DFT results

[HSE06] tetragonal CdAs2 (cadmium diarsenide) (I4122), Ru_Cd, 1 out of 8: calculated widest gap in the density of states around EF = 0.609 eV, calculated highest occupied to lowest unoccupied eigenvalue gap = 0.609 eV, net spin magnetisation per cell = 2 μB, maximum spin magnetic moment on a single atom = 1.488 μB [experiment: undoped CdAs2 (I4122): band gap 1.0 eV (298 K)]
[r2SCAN+D4+SOC] orthorhombic ordered ZnSe0.4Te0.6 (Imm2), (100)-oriented surface, 4.2 Å slab (remark: doubtful: it includes the strain energy of another functional's geometry): surface energy = 0.35 J m-2
[SG4] triclinic TlAsS2 (P-1), 2D sheet, layer number N = 1: hole eff. mass (directional harmonic avg.) = 3.736 m₀
[r2SCAN] tetragonal CaNiGe (P4/nmm), (100)-oriented surface, 12.4 Å slab: density of states N(E) averaged over approximately EF ± 0.2 eV = 0.665 states/eV per atom